First-principles data

According to r²SCAN, tetragonal ZrRaN<sub>2</sub> [P4/nmm] has an average QTAIM atomic volume of Ra of 29.1 Å³, an average QTAIM atomic volume of Zr of 11.9 Å³ and an average QTAIM atomic volume of N of 17.7 Å³.
At the r²SCAN level, tetragonal Sn<sub>2</sub>NaF<sub>5</sub> [P4<sub>2</sub>/nbc] shows an average QTAIM atomic volume of Na of 7.9 Å³, an average QTAIM atomic volume of Sn of 27.0 Å³ and an average QTAIM atomic volume of F of 15.1 Å³.
According to r²SCAN, the potassium zinc fluoride K<sub>4</sub>ZnF<sub>6</sub> [R-3c] has an average QTAIM atomic volume of K of 19.1 Å³, an average QTAIM atomic volume of Zn of 8.5 Å³ and an average QTAIM atomic volume of F of 15.7 Å³.
At the r²SCAN level, tetragonal GaIr<sub>2</sub>BaAs [I4mm] shows an average QTAIM atomic volume of Ba of 25.7 Å³, an average QTAIM atomic volume of Ir of 21.6 Å³, an average QTAIM atomic volume of Ga of 17.7 Å³ and an average QTAIM atomic volume of As of 19.8 Å³.
According to r²SCAN, orthorhombic RhNiCoTa [Pmmm] has an average QTAIM atomic volume of Ta of 12.4 Å³, an average QTAIM atomic volume of Co of 11.6 Å³, an average QTAIM atomic volume of Ni of 11.7 Å³ and an average QTAIM atomic volume of Rh of 15.7 Å³.
At the r²SCAN+rVV10 level, ordered Rb<sub>0.75</sub>Li<sub>0.25</sub>TlCl<sub>2</sub> [C2/m, #12] shows an average QTAIM atomic volume of Rb of 27.2 Å³, an average QTAIM atomic volume of Li of 4.9 Å³, an average QTAIM atomic volume of Tl of 33.2 Å³ and an average QTAIM atomic volume of Cl of 35.8 Å³.
At the r²SCAN level, HfZr2Ni2AuZn3 [Amm2] shows an average QTAIM atomic volume of Hf of 14.4 Å³, an average QTAIM atomic volume of Zr of 14.3 Å³, an average QTAIM atomic volume of Ni of 17.9 Å³, an average QTAIM atomic volume of Au of 22.1 Å³ and an average QTAIM atomic volume of Zn of 15.0 Å³.
At the r²SCAN level, cubic AlCuCoV [F-43m] shows an average QTAIM atomic volume of V of 10.1 Å³, an average QTAIM atomic volume of Co of 17.0 Å³, an average QTAIM atomic volume of Cu of 14.9 Å³ and an average QTAIM atomic volume of Al of 6.5 Å³.
According to r²SCAN, orthorhombic InAg<sub>3</sub> [Pmmn] has an average QTAIM atomic volume of Ag of 18.3 Å³ and an average QTAIM atomic volume of In of 18.5 Å³.
At the r²SCAN level, cubic SnTi<sub>6</sub>Sb [Pm-3] shows an average QTAIM atomic volume of Ti of 14.5 Å³, an average QTAIM atomic volume of Sn of 28.5 Å³ and an average QTAIM atomic volume of Sb of 29.3 Å³.
At the r²SCAN+rVV10 level, tetragonal ScSr<sub>2</sub>O<sub>3</sub>I [P4/nmm] shows an average QTAIM atomic volume of Sr of 17.4 Å³, an average QTAIM atomic volume of Sc of 8.7 Å³, an average QTAIM atomic volume of O of 15.5 Å³ and an average QTAIM atomic volume of I of 45.5 Å³.
According to r²SCAN, rhombohedral PtPdMg<sub>6</sub> [R-3m] has an average QTAIM atomic volume of Mg of 6.9 Å³, an average QTAIM atomic volume of Pd of 48.6 Å³ and an average QTAIM atomic volume of Pt of 51.5 Å³.
According to r²SCAN+rVV10, triclinic C<sub>18</sub>H<sub>17</sub>N<sub>3</sub> [P-1] has an average QTAIM atomic volume of C of 9.7 Å³, an average QTAIM atomic volume of H of 6.6 Å³ and an average QTAIM atomic volume of N of 20.9 Å³.
According to r²SCAN, tetragonal Ir<sub>5</sub>TiMg<sub>2</sub>Si<sub>2</sub> [P4/mbm] has an average QTAIM atomic volume of Mg of 5.4 Å³, an average QTAIM atomic volume of Ti of 9.0 Å³, an average QTAIM atomic volume of Ir of 22.6 Å³ and an average QTAIM atomic volume of Si of 8.2 Å³.
According to r²SCAN+rVV10, tetragonal C<sub>12</sub>H<sub>12</sub>Ag<sub>2</sub>CoN<sub>8</sub> [P-42<sub>1</sub>c] has an average QTAIM atomic volume of Ag of 24.9 Å³, an average QTAIM atomic volume of Co of 12.3 Å³, an average QTAIM atomic volume of C of 10.6 Å³, an average QTAIM atomic volume of N of 13.7 Å³ and an average QTAIM atomic volume of H of 6.5 Å³.
At the r²SCAN+rVV10 level, C18H16 [C2/c] shows an average QTAIM atomic volume of C of 10.2 Å³ and an average QTAIM atomic volume of H of 6.4 Å³.
According to r²SCAN+U, hexagonal TlNiF3 [P63/mmc] has an average QTAIM atomic volume of Tl of 24.8 Å³, an average QTAIM atomic volume of Ni of 8.7 Å³ and an average QTAIM atomic volume of F of 12.5 Å³.
According to r²SCAN, the bismuth magnesium tin oxide Bi<sub>2</sub>MgSnO<sub>6</sub> [P2<sub>1</sub>/c] has an average QTAIM atomic volume of Bi of 17.0 Å³, an average QTAIM atomic volume of Mg of 4.7 Å³, an average QTAIM atomic volume of Sn of 9.7 Å³ and an average QTAIM atomic volume of O of 13.2 Å³.
At the r²SCAN level, monoclinic Pd<sub>2</sub>SrSb<sub>2</sub> [P2<sub>1</sub>/m] shows an average QTAIM atomic volume of Sr of 19.6 Å³, an average QTAIM atomic volume of Pd of 22.5 Å³ and an average QTAIM atomic volume of Sb of 26.4 Å³.
At the r²SCAN level, orthorhombic SrGaO<sub>4</sub>B [Pccn] shows an average QTAIM atomic volume of Sr of 17.2 Å³, an average QTAIM atomic volume of Ga of 8.8 Å³, an average QTAIM atomic volume of B of 1.7 Å³ and an average QTAIM atomic volume of O of 17.2 Å³.
According to r²SCAN, rhombohedral RhLiRb<sub>2</sub>F<sub>6</sub> [R-3m] has an average QTAIM atomic volume of Rb of 23.0 Å³, an average QTAIM atomic volume of Li of 3.0 Å³, an average QTAIM atomic volume of Rh of 11.6 Å³ and an average QTAIM atomic volume of F of 13.8 Å³.
At the r²SCAN+rVV10 level, Cs2KTbCl6 [Fm-3m] shows an average QTAIM atomic volume of Cs of 42.6 Å³, an average QTAIM atomic volume of K of 18.7 Å³, an average QTAIM atomic volume of Tb of 15.1 Å³ and an average QTAIM atomic volume of Cl of 36.6 Å³.
At the r²SCAN+rVV10 level, orthorhombic ZrSc<sub>3</sub>Sb<sub>4</sub> [Cmmm] shows an average QTAIM atomic volume of Sc of 12.2 Å³, an average QTAIM atomic volume of Zr of 16.2 Å³ and an average QTAIM atomic volume of Sb of 36.7 Å³.
According to r²SCAN, orthorhombic Cu<sub>2</sub>SrS<sub>2</sub> [Pnma] has an average QTAIM atomic volume of Sr of 17.8 Å³, an average QTAIM atomic volume of Cu of 13.1 Å³ and an average QTAIM atomic volume of S of 23.0 Å³.
According to r²SCAN, monoclinic PdCdK<sub>2</sub>O<sub>4</sub> [P2/m] has an average QTAIM atomic volume of K of 17.1 Å³, an average QTAIM atomic volume of Cd of 14.7 Å³, an average QTAIM atomic volume of Pd of 12.0 Å³ and an average QTAIM atomic volume of O of 12.7 Å³.
At the r²SCAN+rVV10 level, Sc2O2IBr [C2/m] shows an average QTAIM atomic volume of Sc of 9.4 Å³, an average QTAIM atomic volume of O of 12.6 Å³, an average QTAIM atomic volume of I of 43.6 Å³ and an average QTAIM atomic volume of Br of 37.4 Å³.
At the r²SCAN level, hexagonal Au<sub>3</sub>Rh<sub>2</sub>Hf<sub>3</sub> [P-62m] shows an average QTAIM atomic volume of Hf of 13.0 Å³, an average QTAIM atomic volume of Rh of 19.3 Å³ and an average QTAIM atomic volume of Au of 22.2 Å³.
According to r²SCAN+rVV10, CsRbAgCl4 [Cmcm] has an average QTAIM atomic volume of Cs of 36.5 Å³, an average QTAIM atomic volume of Rb of 29.0 Å³, an average QTAIM atomic volume of Ag of 15.6 Å³ and an average QTAIM atomic volume of Cl of 31.2 Å³.
At the r²SCAN level, tetragonal BiYO<sub>4</sub> [I4<sub>1</sub>/a] shows an average QTAIM atomic volume of Y of 11.9 Å³, an average QTAIM atomic volume of Bi of 13.5 Å³ and an average QTAIM atomic volume of O of 13.4 Å³.
At the r²SCAN+rVV10 level, tetragonal TaAcS<sub>4</sub> [I4<sub>1</sub>/amd] shows an average QTAIM atomic volume of Ac of 24.0 Å³, an average QTAIM atomic volume of Ta of 14.8 Å³ and an average QTAIM atomic volume of S of 34.9 Å³.
According to r²SCAN, rhombohedral MoSc<sub>6</sub>O<sub>12</sub> [R-3] has an average QTAIM atomic volume of Sc of 8.5 Å³, an average QTAIM atomic volume of Mo of 8.4 Å³ and an average QTAIM atomic volume of O of 13.0 Å³.
At the r²SCAN level, cubic Pd<sub>4</sub>CaSr [F-43m] shows an average QTAIM atomic volume of Sr of 17.6 Å³, an average QTAIM atomic volume of Ca of 13.8 Å³ and an average QTAIM atomic volume of Pd of 21.4 Å³.